First-principles data

Formula	Symmetry	System	Method	Result	observed
tetragonal ZrMnPt2	#139	(100) face, 6.0-Å-thick slab	mBEEF	theoretical band gap 0.00 eV	-
KLi2Sb	-	(010)-cut slab, about 14 Å thick, orientation given in the ordered crystal's axes, with indium in place of the outermost lithium	HSE06 hybrid DFT	electron affinity 3.16 eV	-
SrBi2O6	P-31m	Al substituting for Bi, 1 in 6	HSE06 hybrid DFT	theoretical widest gap near the Fermi level 0.871 eV; theoretical gap between filled and empty levels 0.578 eV; net spin moment of the cell 2 μB; largest spin moment on one atom 0.307 μB	undoped SrBi2O6 (P-31m): optical gap 2.0 eV (diffuse reflectance)
ScNi7	P-6m2	Zn substituting for Ni (site 3 of 3), 1 in 21	DFT (PBEsol)	lattice constant a 5.049 Å; lattice constant c 4.116 Å; mean distance from the doped site to its 12 nearest neighbours 2.549 Å; change in volume per atom 0.863 %	-